Calculated properties

When Sn$_7$Os$_3$ [Im$\bar{3}$m, No. 229] (r2SCAN structure) is calculated with HSE06 + Boltzmann transport with a constant mean free path (remark: the same calculation in r2SCAN missed its lab check), the ordinary low-field Hall coefficient R$_H$ at 295 K (negative for electrons) is 8.90 ×10⁻¹⁰ m³/C.
When LiRh2Si2 [P4/mbm] (r2SCAN structure) is calculated with LAK + Boltzmann transport with a constant mean free path (remark: the same calculation in r2SCAN missed its lab check; the mean Hall coefficient's sign depends on the scattering that is assumed), the weak-field ordinary Hall coefficient at 295 K with the magnetic field along the a axis is 1.89 ×10⁻¹⁰ m³/C, the low-field ordinary Hall coefficient R$_H$ at 295 K for B ∥ c is -3.21 ×10⁻¹⁰ m³/C and the ordinary Hall effect (OHE) coefficient averaged over orientations at 295 K (weak field, negative for electrons) is 0.190 ×10⁻¹⁰ m³/C.
When RhYB$_4$ [Pbam, No. 55] (r2SCAN structure, axes c < a < b) is calculated with r2SCAN+SOC + Boltzmann transport with a constant mean free path (remark: the same calculation in r2SCAN missed its lab check; the mean Hall coefficient's sign depends on the scattering that is assumed), the weak-field ordinary Hall coefficient at 295 K with the magnetic field along the a axis is -2.83 ×10⁻¹⁰ m³/C, the ordinary R$_H$ at 295 K (H ∥ b, low-field limit, negative if electron-like) is 3.68 ×10⁻¹⁰ m³/C, the low-field ordinary Hall coefficient R$_H$ at 295 K for B ∥ c is -4.99 ×10⁻¹⁰ m³/C and the ordinary Hall effect (OHE) coefficient averaged over orientations at 295 K (weak field, negative for electrons) is -1.38 ×10⁻¹⁰ m³/C.
We ran r2SCAN + Boltzmann transport with a constant mean free path on CaRh2Ge2 [I4/mmm] (r2SCAN structure) (remark: this method missed its lab check; the mean Hall coefficient's sign depends on the scattering that is assumed; the bands' parts of the mean Hall coefficient nearly cancel, so unequal scattering could change even its sign) and found that its weak-field ordinary Hall coefficient at 295 K with the magnetic field along the a axis is 2.49 ×10⁻¹⁰ m³/C, its low-field ordinary Hall coefficient R$_H$ at 295 K for B ∥ c is -5.02 ×10⁻¹⁰ m³/C and its ordinary Hall effect (OHE) coefficient averaged over orientations at 295 K (weak field, negative for electrons) is -0.011 ×10⁻¹⁰ m³/C.
We ran HSE06 + Boltzmann transport with a constant mean free path on C15 Mo$_2$Zr [Fd$\bar{3}$m, No. 227] (r2SCAN structure) (remark: the same calculation in r2SCAN missed its lab check) and found that its ordinary low-field Hall coefficient R$_H$ at 295 K (negative for electrons) is -0.106 ×10⁻¹⁰ m³/C.
We ran r2SCAN+SOC + Boltzmann transport with a constant mean free path on LuNiSn [Pnma] (r2SCAN structure, axes b < a < c) (remark: the same calculation in r2SCAN missed its lab check) and found that its weak-field ordinary Hall coefficient at 295 K with the magnetic field along the a axis is 4.86 ×10⁻¹⁰ m³/C, its ordinary R$_H$ at 295 K (H ∥ b, low-field limit, negative if electron-like) is 0.055 ×10⁻¹⁰ m³/C, its low-field ordinary Hall coefficient R$_H$ at 295 K for B ∥ c is 1.94 ×10⁻¹⁰ m³/C and its ordinary Hall effect (OHE) coefficient averaged over orientations at 295 K (weak field, negative for electrons) is 2.29 ×10⁻¹⁰ m³/C.
When Sn$_2$Zn$_2$Ba [P4/nmm, No. 129] (r2SCAN structure) is calculated with LAK + Boltzmann transport with a constant mean free path (remark: the same calculation in r2SCAN missed its lab check; may not be converged; so anisotropic that a polycrystal's value can lie far from the mean), the weak-field ordinary Hall coefficient at 295 K with the magnetic field along the a axis is 10.8 ×10⁻¹⁰ m³/C, the low-field ordinary Hall coefficient R$_H$ at 295 K for B ∥ c is 1.94 ×10⁻¹⁰ m³/C and the ordinary Hall effect (OHE) coefficient averaged over orientations at 295 K (weak field, negative for electrons) is 7.87 ×10⁻¹⁰ m³/C.
We ran HSE06 + Boltzmann transport with a constant mean free path on CuTe2 [Pa-3] (r2SCAN structure) (remark: the same calculation in r2SCAN missed its lab check) and found that its ordinary low-field Hall coefficient R$_H$ at 295 K (negative for electrons) is 1.86 ×10⁻¹⁰ m³/C.
When D019 Ir$_3$W [P6$_3$/mmc, No. 194] is calculated with r2SCAN + Boltzmann transport with electron-phonon scattering (remark: this method missed its lab check on Hall coefficients for a constant mean free path), the weak-field ordinary Hall coefficient at 295 K with the magnetic field along the a axis is 3.31 ×10⁻¹⁰ m³/C, the low-field ordinary Hall coefficient R$_H$ at 295 K for B ∥ c is 6.88 ×10⁻¹⁰ m³/C, the ordinary Hall effect (OHE) coefficient averaged over orientations at 295 K (weak field, negative for electrons) is 4.50 ×10⁻¹⁰ m³/C and the phonon-limited Hall mobility at 295 K from direction-averaged transport coefficients is 25 cm²/Vs.
We ran r2SCAN + Boltzmann transport with a constant mean free path on AuCa$_3$ [Pnma, No. 62] (r2SCAN structure, axes c < a < b) (remark: this method missed its lab check; a component's sign depends on the scattering that is assumed; the bands' parts of the mean Hall coefficient nearly cancel, so unequal scattering could change even its sign) and found that its weak-field ordinary Hall coefficient at 295 K with the magnetic field along the a axis is 2.22 ×10⁻¹⁰ m³/C, its ordinary R$_H$ at 295 K (H ∥ b, low-field limit, negative if electron-like) is 2.67 ×10⁻¹⁰ m³/C, its low-field ordinary Hall coefficient R$_H$ at 295 K for B ∥ c is -0.327 ×10⁻¹⁰ m³/C and its ordinary Hall effect (OHE) coefficient averaged over orientations at 295 K (weak field, negative for electrons) is 1.52 ×10⁻¹⁰ m³/C.
When L21 GaHfNi$_2$ (r2SCAN structure) is calculated with LAK + Boltzmann transport with a constant relaxation time (remark: the same calculation in r2SCAN missed its lab check on Hall coefficients for a constant mean free path; the mean Hall coefficient's sign depends on the scattering that is assumed), the ordinary low-field Hall coefficient R$_H$ at 295 K (negative for electrons) is 0.876 ×10⁻¹⁰ m³/C.
When CuLi$_2$As [P6$_3$/mmc, No. 194] (r2SCAN structure) is calculated with r2SCAN + Boltzmann transport with a constant mean free path (remark: this method missed its lab check; the bands' parts of the mean Hall coefficient nearly cancel, so unequal scattering could change even its sign; so anisotropic that a polycrystal's value can lie far from the mean), the weak-field ordinary Hall coefficient at 295 K with the magnetic field along the a axis is -33.7 ×10⁻¹⁰ m³/C, the low-field ordinary Hall coefficient R$_H$ at 295 K for B ∥ c is 53.3 ×10⁻¹⁰ m³/C and the ordinary Hall effect (OHE) coefficient averaged over orientations at 295 K (weak field, negative for electrons) is -4.72 ×10⁻¹⁰ m³/C.
When PdLaP [P6$_3$/mmc, No. 194] (r2SCAN structure) is calculated with r2SCAN+SOC + Boltzmann transport with a constant mean free path (remark: the same calculation in r2SCAN missed its lab check; the mean Hall coefficient's sign depends on the scattering that is assumed; so anisotropic that a polycrystal's value can lie far from the mean), the weak-field ordinary Hall coefficient at 295 K with the magnetic field along the a axis is -14.5 ×10⁻¹⁰ m³/C, the low-field ordinary Hall coefficient R$_H$ at 295 K for B ∥ c is -1.94 ×10⁻¹⁰ m³/C and the ordinary Hall effect (OHE) coefficient averaged over orientations at 295 K (weak field, negative for electrons) is -10.3 ×10⁻¹⁰ m³/C.
We ran LAK + Boltzmann transport with a constant mean free path on La$_5$B$_2$N$_6$ [C2/m, No. 12] (r2SCAN structure, axes b < c < a) (remark: the same calculation in r2SCAN missed its lab check; so anisotropic that a polycrystal's value can lie far from the mean) and found that its ordinary Hall effect (OHE) coefficient averaged over orientations at 295 K (weak field, negative for electrons) is -25.2 ×10⁻¹⁰ m³/C.
When Ir$_3$Lu$_5$ [P6$_3$/mcm, No. 193] (r2SCAN structure) is calculated with HSE06 + Boltzmann transport with a constant mean free path (remark: the same calculation in r2SCAN missed its lab check; the mean Hall coefficient's sign depends on the scattering that is assumed; may not be converged), the weak-field ordinary Hall coefficient at 295 K with the magnetic field along the a axis is -7.19 ×10⁻¹⁰ m³/C, the low-field ordinary Hall coefficient R$_H$ at 295 K for B ∥ c is 3.65 ×10⁻¹⁰ m³/C and the ordinary Hall effect (OHE) coefficient averaged over orientations at 295 K (weak field, negative for electrons) is -3.58 ×10⁻¹⁰ m³/C.
When Chevrel-phase lanthanum molybdenum sulfide (r2SCAN structure) is calculated with r2SCAN + Boltzmann transport with a constant mean free path (remark: this method missed its lab check; so anisotropic that a polycrystal's value can lie far from the mean), the weak-field ordinary Hall coefficient at 295 K with the magnetic field along the a axis is 8.50 ×10⁻¹⁰ m³/C, the low-field ordinary Hall coefficient R$_H$ at 295 K for B ∥ c is 29.0 ×10⁻¹⁰ m³/C and the ordinary Hall effect (OHE) coefficient averaged over orientations at 295 K (weak field, negative for electrons) is 15.3 ×10⁻¹⁰ m³/C.
We ran r2SCAN + Boltzmann transport with a constant mean free path on monoclinic cobalt diantimonide [P2$_1$/c, No. 14] (r2SCAN structure, axes b < a < c) (remark: this method missed its lab check; a component's sign depends on the scattering that is assumed) and found that its ordinary Hall effect (OHE) coefficient averaged over orientations at 295 K (weak field, negative for electrons) is 49.5 ×10⁻¹⁰ m³/C.
When Sn$_3$Ba [P6$_3$/mmc, No. 194] (r2SCAN structure) is calculated with HSE06 + Boltzmann transport with a constant relaxation time (remark: the same calculation in r2SCAN missed its lab check on Hall coefficients for a constant mean free path; so anisotropic that a polycrystal's value can lie far from the mean), the weak-field ordinary Hall coefficient at 295 K with the magnetic field along the a axis is -0.453 ×10⁻¹⁰ m³/C, the low-field ordinary Hall coefficient R$_H$ at 295 K for B ∥ c is -24.5 ×10⁻¹⁰ m³/C and the ordinary Hall effect (OHE) coefficient averaged over orientations at 295 K (weak field, negative for electrons) is -8.46 ×10⁻¹⁰ m³/C.
We ran r2SCAN + Boltzmann transport with a constant relaxation time on AlLa$_3$C [Pm$\bar{3}$m, No. 221] (r2SCAN structure) (remark: this method missed its lab check on Hall coefficients for a constant mean free path) and found that its ordinary low-field Hall coefficient R$_H$ at 295 K (negative for electrons) is 9.55 ×10⁻¹⁰ m³/C.
We ran HSE06 + Boltzmann transport with a constant mean free path on PuNi3-type Ir$_3$Y (r2SCAN structure) (remark: the same calculation in r2SCAN missed its lab check) and found that its weak-field ordinary Hall coefficient at 295 K with the magnetic field along the a axis is 1.41 ×10⁻¹⁰ m³/C, its low-field ordinary Hall coefficient R$_H$ at 295 K for B ∥ c is 0.203 ×10⁻¹⁰ m³/C and its ordinary Hall effect (OHE) coefficient averaged over orientations at 295 K (weak field, negative for electrons) is 1.01 ×10⁻¹⁰ m³/C.
We ran r2SCAN + Boltzmann transport with a constant relaxation time on ReAl12 [Im-3] (r2SCAN structure) (remark: this method missed its lab check on Hall coefficients for a constant mean free path) and found that its ordinary low-field Hall coefficient R$_H$ at 295 K (negative for electrons) is 8.31 ×10⁻¹⁰ m³/C.
We ran r2SCAN + Boltzmann transport with a constant mean free path on AlBaGe [P$\bar{6}$m2, No. 187] (r2SCAN structure) (remark: this method missed its lab check; the lattice has imaginary phonons at 295 K in one or more functionals; so anisotropic that a polycrystal's value can lie far from the mean) and found that its weak-field ordinary Hall coefficient at 295 K with the magnetic field along the a axis is 3.17 ×10⁻¹⁰ m³/C, its low-field ordinary Hall coefficient R$_H$ at 295 K for B ∥ c is -3.11 ×10⁻¹⁰ m³/C and its ordinary Hall effect (OHE) coefficient averaged over orientations at 295 K (weak field, negative for electrons) is 1.08 ×10⁻¹⁰ m³/C.
When Rh$_2$LaSi$_2$ [I4/mmm, No. 139] (r2SCAN structure) is calculated with LAK + Boltzmann transport with a constant relaxation time (remark: the same calculation in r2SCAN missed its lab check on Hall coefficients for a constant mean free path; a component's sign depends on the scattering that is assumed), the weak-field ordinary Hall coefficient at 295 K with the magnetic field along the a axis is 5.75 ×10⁻¹⁰ m³/C, the low-field ordinary Hall coefficient R$_H$ at 295 K for B ∥ c is 2.67 ×10⁻¹⁰ m³/C and the ordinary Hall effect (OHE) coefficient averaged over orientations at 295 K (weak field, negative for electrons) is 4.72 ×10⁻¹⁰ m³/C.
We ran LAK + Boltzmann transport with a constant relaxation time on MgCu2-type Ni$_2$Y (r2SCAN structure) (remark: the same calculation in r2SCAN missed its lab check on Hall coefficients for a constant mean free path; the mean Hall coefficient's sign depends on the scattering that is assumed) and found that its ordinary low-field Hall coefficient R$_H$ at 295 K (negative for electrons) is 3.88 ×10⁻¹⁰ m³/C.
We ran r2SCAN+SOC + Boltzmann transport with a constant mean free path on InPdLi$_2$ [F$\bar{4}$3m, No. 216] (r2SCAN structure) (remark: the same calculation in r2SCAN missed its lab check; the mean Hall coefficient's sign depends on the scattering that is assumed) and found that its ordinary low-field Hall coefficient R$_H$ at 295 K (negative for electrons) is -0.060 ×10⁻¹⁰ m³/C.
We ran r2SCAN+SOC + Boltzmann transport with a constant relaxation time on Ni$_{12}$K$_2$As$_7$ [P$\bar{6}$, No. 174] (r2SCAN structure) (remark: the same calculation in r2SCAN missed its lab check on Hall coefficients for a constant mean free path; the mean Hall coefficient's sign depends on the scattering that is assumed; so anisotropic that a polycrystal's value can lie far from the mean) and found that its weak-field ordinary Hall coefficient at 295 K with the magnetic field along the a axis is -2.41 ×10⁻¹⁰ m³/C, its low-field ordinary Hall coefficient R$_H$ at 295 K for B ∥ c is 4.96 ×10⁻¹⁰ m³/C and its ordinary Hall effect (OHE) coefficient averaged over orientations at 295 K (weak field, negative for electrons) is 0.050 ×10⁻¹⁰ m³/C.
When InRhCa [Pnma, No. 62] (r2SCAN structure, axes b < a < c) is calculated with LAK + Boltzmann transport with a constant mean free path (remark: the same calculation in r2SCAN missed its lab check; a component's sign depends on the scattering that is assumed), the weak-field ordinary Hall coefficient at 295 K with the magnetic field along the a axis is -1.43 ×10⁻¹⁰ m³/C, the ordinary R$_H$ at 295 K (H ∥ b, low-field limit, negative if electron-like) is -6.57 ×10⁻¹⁰ m³/C, the low-field ordinary Hall coefficient R$_H$ at 295 K for B ∥ c is -0.971 ×10⁻¹⁰ m³/C and the ordinary Hall effect (OHE) coefficient averaged over orientations at 295 K (weak field, negative for electrons) is -2.99 ×10⁻¹⁰ m³/C.
We ran PBEsol + Boltzmann transport with a constant mean free path on Au4Al [P213] (r2SCAN structure) (remark: the same calculation in r2SCAN missed its lab check; the mean Hall coefficient's sign depends on the scattering that is assumed) and found that its ordinary low-field Hall coefficient R$_H$ at 295 K (negative for electrons) is 1.09 ×10⁻¹⁰ m³/C.
We ran LAK + Boltzmann transport with a constant relaxation time on InZrPt$_2$ [Fm$\bar{3}$m, No. 225] (r2SCAN structure) (remark: the same calculation in r2SCAN missed its lab check on Hall coefficients for a constant mean free path; the lattice has imaginary phonons at 295 K in one or more functionals) and found that its ordinary low-field Hall coefficient R$_H$ at 295 K (negative for electrons) is 0.175 ×10⁻¹⁰ m³/C.
We ran RPBE + Boltzmann transport with electron-phonon scattering on L12 Rh$_3$Ta (remark: the same calculation in r2SCAN missed its lab check on Hall coefficients for a constant mean free path) and found that its ordinary low-field Hall coefficient R$_H$ at 295 K (negative for electrons) is 3.87 ×10⁻¹⁰ m³/C and its phonon-limited Hall mobility μ$_H$ at 295 K is 41 cm²/Vs.
We ran r2SCAN+SOC + Boltzmann transport with a constant relaxation time on SnAuCu [I4/mmm, No. 139] (r2SCAN structure) (remark: the same calculation in r2SCAN missed its lab check on Hall coefficients for a constant mean free path) and found that its weak-field ordinary Hall coefficient at 295 K with the magnetic field along the a axis is -0.976 ×10⁻¹⁰ m³/C, its low-field ordinary Hall coefficient R$_H$ at 295 K for B ∥ c is -0.517 ×10⁻¹⁰ m³/C and its ordinary Hall effect (OHE) coefficient averaged over orientations at 295 K (weak field, negative for electrons) is -0.823 ×10⁻¹⁰ m³/C.
We ran r2SCAN + Boltzmann transport with a constant relaxation time on IrBaP [P2$_1$3, No. 198] (r2SCAN structure) (remark: this method missed its lab check on Hall coefficients for a constant mean free path) and found that its ordinary low-field Hall coefficient R$_H$ at 295 K (negative for electrons) is 11.9 ×10⁻¹⁰ m³/C.